Task: estimate the r2SCAN+U result for Mn3Cr2Ge3O12 [Ia-3d].
Answer: bulk elastic modulus 151 GPa

Q: What does r2SCAN+U give for TlFeMo2O8 [P-3]?
A: The V/N is 17 Å³ per atom.

Q: What does r2SCAN+rVV10 give for the AlSbO3 (0001) surface [R-3, rhombohedral]?
A: The ionisation energy is 5.4 eV.

Q: What does r2SCAN+rVV10 give for La2BiTe [I41/amd, tetragonal]?
A: The width of the transparency window above the lowest plasmon is 0.19 eV, the hyperbolic window width ΔE is 0.00 eV, the CIELAB chroma C*_ab is 3, the CIELAB lightness is 63, the a* value is -1 and the CIE b* is -2.

Task: estimate the r2SCAN result for Cu2MgIn2S5 [C2221, orthorhombic].
Answer: bulk elastic modulus 70 GPa

Q: What does rev-vdW-DF2 give for cesium nitrite (CsNO2) [P3121, trigonal]?
A: The formation energy per atom is -1.0 eV atom⁻¹.
In the lab, CsNO2 (Pm-3m) shows a formation enthalpy of -85 kcal/mol (298 K).

Task: estimate the DD-RSH-CAM with spin-orbit coupling result for Na2ZnSnS4 [I-4].
Answer: computed band gap 4.1 eV
When it is measured, the band gap is 3.1 eV (tetragonal).

Task: estimate the Boltzmann equation in r2SCAN+U, with Mg's mass set to 63.5 result for CuMg2V2O8 [P21/c, monoclinic] (temperature: 300, mass of: Mg, mass: 63.5) (remark: without scattering by spins).
Answer: Tr(κ_ph)/3 at T = 300 K from the phonon Boltzmann equation at the r2SCAN+U level, with one atomic species assigned a different mass 6.09 W/(m·K), κ_L along the highest-κ_L direction with one element's mass modified (BTE, r²SCAN+U, 300 K) 6.63 W/(m·K), minimum over directions of the lattice thermal conductivity κ_l at 300 K from r2SCAN+U Boltzmann transport with mass substitution on one element 5.07 W/(m·K), lattice thermal conductivity anisotropy ratio κ_max/κ_min at 300 K (BTE, r2SCAN+U, one element's mass changed) 1.31, isotopically pure κ_lat at 300 K (orientational average, phonon BTE, r²SCAN+U, mass substitution on one element) 6.14 W/(m·K) and lattice thermal conductivity along the a axis at 300 K from the Boltzmann transport equation using r²SCAN+U, with the mass of one element altered 6.51 W/(m·K)

Q: What does Meep, on r2SCAN give for D022 vanadium trialuminide?
A: The dense-line contrast of the mask is 90.6 % and the best focus (BF) difference between two pitches on the photomask is 13.0 nm.

Task: estimate the r2SCAN, quasi-harmonic to first order result for Mg2ZnTe3 [Cc, monoclinic].
Answer: average linear CTE at 300 K (r2SCAN) 6.8 ×10⁻⁶ K⁻¹, r2SCAN average linear TEC in the range 300–1000 K 7.3 ×10⁻⁶ K⁻¹, average Grüneisen parameter at 300 K (r2SCAN) 0.67 and isochoric temperature derivative of pressure at 300 K from r2SCAN 0.82 MPa/K

Q: What does G0W0 from r2SCAN give for SrPtIn4 [Cmcm]?
A: The excited-electron lifetime at 2 eV from one-shot GW is 12.37 fs, the electron λ_inel (2 eV, G₀W₀) is 7.0 nm, the electron λ_inel (5 eV, G₀W₀) is 1.4 nm, the G0W0 quasiparticle lifetime of holes 2 eV below the Fermi level is 7.4 fs and the inelastic mean free path (IMFP) of 2 eV holes from G₀W₀ is 3.6 nm.

Q: What does r2SCAN give for sodium cyanate (NaOCN) [R3m, rhombohedral]?
A: The computed band gap is 5.0 eV.

Task: estimate the r2SCAN+DMFT at 600 K with a fixed double counting result for Co3Ni [P63/mmc, hexagonal].
Answer: reflectance at a wavelength of 5000 nm from dynamical mean-field theory 92 %

Task: estimate the r2SCAN result for the Na8BeAl4Si7O24Cl2 (101) surface [P-4, tetragonal].
Answer: γ_surf 1.1 J/m2

Q: What does G0W0 from r2SCAN give for MgCN2 [R-3m]?
A: The computed minimum direct band gap (G0W0+SOC) is 7.19 eV and the computed energy of the minimum direct gap above E_g in G₀W₀ with SO coupling is 0.43 eV.

Task: estimate the r2SCAN, averaged at 300 K, over all directions result for Sr2Sb2O7 [Imma].
Answer: avg. m_h* 2.06 m0